DFT results

At the DFT (r2SCAN) level, SnGe2SeTe2 in Cm (-1.5% uniaxial strain along [010]) shows a calculated minimum direct band gap of 0.581 eV.
According to PBEsol+SOC, Gd2MoO6 in I-42m (at 16 GPa) has a net magnetization of 1.55 μ_B/atom.
At the DFT (r2SCAN) level, Mn3FeNi2 in P4/mmm shows an electronic density of states near the Fermi level (within about 0.2 eV) of 0.435 states/eV per atom, a spin polarization ratio near the Fermi energy of -49.74 % and a maximum local spin moment of 3.713 μ_B.
According to DFT (r2SCAN), B₅AlP₅As in P3m1 (remark: doubtful: the gap is so narrow that the bands may be crossed or inverted) has a calculated band gap Eg of 0.07 eV.
At the LDA+U level, UCu2As2 in P-3m1 shows an electronic density of states near the Fermi level (within about 0.2 eV) of 1.188 states/eV per atom, a spin polarization ratio near the Fermi energy of 99.28 % and a maximum local spin moment of 1.942 μ_B.
At the HSE12s level, CsCuAs in C2/m (-1% biaxial strain parallel to (100)) shows an electronic density of states near the Fermi level (within about 0.2 eV) of 0.309 states/eV per atom.
At the vdW-DF-cx level, Ti4InN2S in P-6m2 shows a volume of 13.0 Å^3/atom.
According to MN15-L, Sn₃Zn₃Se₅Te in P3m1 has a calculated band gap Eg of 0.00 eV.
At the r2SCAN+D3(BJ) level, ScSbSeTe₂ in R3m shows a ΔHf of -0.91 eV/atom.
At the PET-OMat-S (machine-learned potential) level, Zr₂PdSi₂ in Immm shows a Hill-averaged shear modulus GH of 86.10 GPa, a modulus of elasticity (Hill average) of 214.5 GPa, a Poisson's ratio (Hill) of 0.246, a longitudinal wave speed cL in a polycrystal of 6.184 km s⁻¹, a polycrystalline transverse sound velocity of 3.591 km s⁻¹ and a θD from the mean sound velocity of 459.9 K.
According to DFT (PBEsol), InZnBi in Cm has an average distance from the Zn site to its first coordination shell of 2.851 angstrom.
At the DFT (PBEsol) level, In₂VF₆ in C2/m (opposite spins on successive (010) layers) shows a volumetric mass density of 4.450 g/cm³ and a mean NN distance of 1.988 angstrom.
According to PET-OMAD-S (machine-learned potential), Ga₅N₃Sb₂ in R3m has a ΔHf of -0.23 eV/atom.
According to SevenNet-l3i5 (machine-learned potential), HgTl2PbBr4 in C2/m (remark: doubtful: it relaxed to a cell whose proportions differ from the given one's by over 8%) has a volume of 38.8 Å^3/atom.
According to DFT (r2SCAN), Ba₂HfBiO₆ in P-1 (-2.4% biaxial strain parallel to (010)) has a lattice parameter along the a axis of 5.874 angstrom, a b of 6.076 angstrom, a cell length c of 5.895 angstrom, a volumetric mass density of 8.314 g/cm³, a mean NN distance of 2.206 angstrom and a shortest O–X distance (X in the first shell) of 2.053 angstrom.
At the TASK level, MgBe₃Se₄ in P-43m (+3% biaxial strain parallel to (001)) shows a direction-averaged hole mass mh (harmonic mean) of 0.531 m_0.
At the DFT (r2SCAN) level, Sc₄Ru₃Pd in I4/mmm shows a volumetric mass density of 7.346 g/cm³, a mean NN distance of 2.767 angstrom, a lattice parameter along the a axis of 6.434 angstrom and a cell length c of 12.87 angstrom.
At the DFT (r2SCAN) level, CrCo₂ in Cmcm shows a distance from Cr to its farthest first-shell neighbor of 2.465 angstrom.
At the HSE12 level, Cu₇Ag in Fm-3m shows an electronic density of states near the Fermi level (within about 0.2 eV) of 0.229 states/eV per atom.
At the DFT (r2SCAN) level, strontium trisulfide in Aea2 (biaxially strained by +2.4% in the (001) plane, cell otherwise fixed) shows a calculated minimum direct band gap of 1.385 eV.
According to rev-vdW-DF2, Hf3TiS2Se6 in C2/m has a volume of 23.4 Å^3/atom.
At the BEEF-vdW level, Fe₃Co in Immm (+3% biaxial strain parallel to (010)) shows an electronic density of states near the Fermi level (within about 0.2 eV) of 0.492 states/eV per atom, a ⟨vF⟩ of 4.491 10⁵ m/s, a spin polarization ratio near the Fermi energy of -34.75 % and a maximum local spin moment of 2.710 μ_B.
At the PET-OMat-S (machine-learned potential) level, TiNb₂TaC₄ in P2/m shows a bulk modulus B of 285 GPa.
At the DFT (PBEsol) level, Ti₆NiAs₂ in P-62m shows a volume of 15.2 Å^3/atom.
At the M08-SO level, Rb₂LiRhF₆ in Fm-3m shows a calculated minimum direct band gap of 8.630 eV.
At the hybrid DFT (HSE06) level, CeAs5 in P21/m (at 4.5 GPa) (remark: doubtful) shows a spin polarization ratio near the Fermi energy of 7.18 %.
At the HISS level, FeCuSi in Cmcm (pressure: 8 GPa) shows an electronic density of states near the Fermi level (within about 0.4 eV) of 0.186 states/eV per atom and a maximum local spin moment of 2.631 μ_B.
At the DFT (PBEsol) level, Fe4Ir in I4/m (-1.2% biaxial strain in the (100) plane) shows a calculated band gap Eg of 0.00 eV.
At the hybrid DFT (HSE06) level, AgFe₂GaTe₄ in Aem2 (remark: not the ground state; doubtful: it includes the strain energy of another functional's geometry) shows a ΔHf of -0.28 eV/atom.
At the SevenNet-l3i5 (machine-learned potential) level, NiRhTe in F-43m shows a ΔHf of -0.01 eV/atom.
At the DFT (PBEsol) level, Y₅As₄Te in Immm shows a calculated band gap Eg of 0.00 eV.
According to SevenNet-0 (machine-learned potential), BaCdCu2P2 in P-3m1 has a volume of 19.9 Å^3/atom.